First-principles data

1. calcium difluoride [Pnma, No. 62], conduction electrons: r²SCAN+SOC maximum power factor per unit relaxation time (PF/τ) at 300 K 6.5 ×10¹⁰ W/(m K² s), maximum power factor per unit relaxation time (PF/τ) at 600 K 20 ×10¹⁰ W/(m K² s), maximum power factor per unit relaxation time (PF/τ) at 900 K 35 ×10¹⁰ W/(m K² s)
2. NiGa<sub>2</sub>Se<sub>4</sub> [P-3m1, No. 164]: r²SCAN+rVV10 and PBEsol+U maximum polar LO phonon wavenumber 312 cm-1
3. Hf<sub>2</sub>Ni<sub>2</sub>InBi [I-42d, No. 122], at 600 K: r2SCAN meta-GGA frequency at which the normalised accumulated lattice thermal conductivity reaches 50% 56 cm-1, frequency at which the normalised accumulated lattice thermal conductivity reaches 90% 109 cm-1
4. Ca2 O6 Rh1 Ti1 [P2<sub>1</sub>/c, No. 14]: r2SCAN meta-GGA (remark: without LO-TO splitting) ω<sub>max</sub>(Γ) 770 cm-1
5. Mg<sub>2</sub>Tl [P-62m, No. 189]: PBEsol+SOC resistivity temperature coefficient α at 300 K 0.35 % per K, volume resistivity at 77 K 4.6 uOhm cm, resistivity of a 8 nm nanowire along the most favorable of the three axes at 300 K 22 uOhm cm, 300 K current-weighted mean free path of conduction electrons 7.6 nm, Drude relaxation time at 300 K 8.0 fs, electronic contribution to the thermal conductivity at 300 K (Wiedemann–Franz law) 33 W/m·K
6. AsP<sub>2</sub>O<sub>7</sub> [P1, No. 1]: r2SCAN meta-GGA index of refraction (polarization at polar angle 68° from z, azimuth 106° from x) 1.687, index of refraction (polarization at polar angle 41° from z, azimuth −137° from x) 1.742, index of refraction (polarization at polar angle 57° from z, azimuth 1° from x) 1.760
7. SrFe3O(PO4)3 [P21/m], at 300 K: r²SCAN+U cubic force at classical thermal amplitudes (% of harmonic) 14, 4ph percentage of the scattering rate of heat-carrying modes 17, percentage contribution of tunneling to thermal conductivity 20
8. Cs2Se3 [Cmc21], at 300 K: r²SCAN+rVV10 cubic force at classical thermal amplitudes (% of harmonic) 28, 4ph percentage of the scattering rate of heat-carrying modes 12, percentage contribution of tunneling to thermal conductivity 17
9. CaPdSi [P21/c]: r2SCAN meta-GGA (remark: without LO-TO splitting) ω<sub>max</sub>(Γ) 378 cm-1
10. ZrMoO<sub>5</sub> [C2/c, No. 15], conduction electrons: r²SCAN+SOC thermopower at 300 K for a doping level of 1e+18 cm⁻³ -536 μV/K, thermopower at 300 K for a doping level of 1e+19 cm⁻³ -340 μV/K, thermopower at 300 K for a doping level of 1e+20 cm⁻³ -162 μV/K, thermopower at 300 K for a doping level of 1e+21 cm⁻³ -64 μV/K
11. magnesium dititanate [C2/c, No. 15], at 300 K: r2SCAN meta-GGA lattice thermal conductivity κ<sub>L</sub> of an individual 100 nm crystallite along the a axis 4.9 W/m·K, intragranular κ<sub>lat</sub> along the b axis (grain size 100 nm) 4.8 W/m·K, intragranular κ<sub>lat</sub> along the c axis (grain size 100 nm) 6.4 W/m·K
12. Sr2CaMgSe4 [P2/m], at 300 K: r²SCAN+rVV10 cubic force at classical thermal amplitudes (% of harmonic) 18, 4ph percentage of the scattering rate of heat-carrying modes 15, percentage contribution of tunneling to thermal conductivity 9
13. Ba2ZrTe2S2 [I4/mmm], at 600 K: r²SCAN+rVV10 ω at 50% κ<sub>ph</sub> accumulation (100 nm grains) 61 cm-1, ω at 90% κ<sub>ph</sub> accumulation (100 nm grains) 191 cm-1
14. ErAl<sub>2</sub>Ge<sub>2</sub> [P-3m1, No. 164]: r2SCAN meta-GGA resistivity temperature coefficient α at 300 K 0.36 % per K, volume resistivity at 77 K 2.9 uOhm cm, resistivity of a 8 nm nanowire along the most favorable of the three axes at 300 K 22 uOhm cm, 300 K current-weighted mean free path of conduction electrons 10 nm, Drude relaxation time at 300 K 12 fs, electronic contribution to the thermal conductivity at 300 K (Wiedemann–Franz law) 43 W/m·K
15. Sc<sub>2</sub>Hf<sub>2</sub>O<sub>7</sub> [C2/m, No. 12]: r2SCAN meta-GGA frequency of the strongest IR mode 498 cm-1, integrated molar absorption coefficient of the strongest IR band 2263 km/mol, total infrared intensity 11548 km/mol, maximum polar LO phonon wavenumber 1001 cm-1
16. rhenium ditelluride [P-1, No. 2], conduction electrons: r²SCAN+SOC (remark: The undoped crystal's own electrons and holes change the coefficient by 10 μV/K or more up to 10¹⁹ per cm³ at 600 K and up to 10²⁰ at 900 K, and the second set's often at heavier doping and lower temperature too. Those values, of which some even have their sign reversed, hang on the gap, and on giving electrons and holes the same relaxation time. r2SCAN usually makes a gap too narrow. HSE06 gives these bands a gap of 0.81 eV) thermopower at 300 K for a doping level of 1e+18 cm⁻³ -587 μV/K, thermopower at 300 K for a doping level of 1e+19 cm⁻³ -390 μV/K, thermopower at 300 K for a doping level of 1e+20 cm⁻³ -203 μV/K, thermopower at 300 K for a doping level of 1e+21 cm⁻³ -63 μV/K
17. Mg<sub>3</sub>B<sub>7</sub>O<sub>13</sub>F [R3c, No. 161]: r2SCAN meta-GGA constant-volume specific heat (Cv, 298 K) 0.834 J/g·K
18. MgAlCrO<sub>4</sub> spinel [Imma, No. 74]: r²SCAN+U rms atomic displacement of magnesium per Cartesian direction at 298 K 0.065 Å, rms atomic displacement of aluminum per Cartesian direction at 298 K 0.059 Å, rms atomic displacement of chromium per Cartesian direction at 298 K 0.054 Å, rms atomic displacement of oxygen per Cartesian direction at 298 K 0.064 Å
19. RbPb<sub>2</sub>Br<sub>5</sub> [I4/mcm, No. 140]: r²SCAN+rVV10 (remark: without LO-TO splitting) ω<sub>max</sub>(Γ) 147 cm-1
20. Sn(IO3)4 [P-1]: r²SCAN+rVV10 average second-order on-site IFC of Sn atoms 403 N/m, average second-order on-site IFC of I atoms 580 N/m, average second-order on-site IFC of O atoms 220 N/m
21. Mn(H<sub>2</sub>PO<sub>4</sub>)<sub>2</sub>·2H<sub>2</sub>O [P2<sub>1</sub>/c, No. 14]: r²SCAN+U+rVV10 and HSE06 frequency of the strongest IR mode 2994 cm-1, integrated molar absorption coefficient of the strongest IR band 5592 km/mol, total infrared intensity 27522 km/mol, maximum polar LO phonon wavenumber 3410 cm-1
22. HgCd<sub>2</sub>Se<sub>2</sub>S [Cmc2<sub>1</sub>, No. 36]: r²SCAN+rVV10 (remark: without LO-TO splitting) ω<sub>max</sub>(Γ) 276 cm-1
23. cubic ceric oxide, conduction electrons: PBEsol on HSE06 bands+SOC (remark: At their thermal speed the carriers would travel less than 0.5 nm between collisions, so transport in bands, which the calculation assumes, doesn't hold) phonon cutoff energy 71 meV
24. MgZn<sub>2</sub>O<sub>3</sub> [Cc, No. 9]: r2SCAN meta-GGA (remark: signs depend on the cell's orientation) optical-phonon contribution to the Pockels tensor element r<sub>33</sub> -0.47 pm/V, optical-phonon contribution to the Pockels tensor element r<sub>11</sub> 0.50 pm/V, optical-phonon contribution to the Pockels tensor element r<sub>62</sub> -0.44 pm/V, optical-phonon contribution to the Pockels tensor element r<sub>21</sub> -0.44 pm/V, optical-phonon contribution to the Pockels tensor element r<sub>13</sub> 0.36 pm/V, optical-phonon contribution to the Pockels tensor element r<sub>51</sub> 0.29 pm/V